Calculated properties

compound	symmetry	case	theory	remark	ΔH_f [eV/atom]
HfSeTe	P3m1	sheet, 1 layer	DFT-LDA	doubtful: it includes the strain energy of another functional's geometry	-1.00
orthorhombic BN	Fmm2	sheet, 1 layer	rev-vdW-DF2	-	-1.31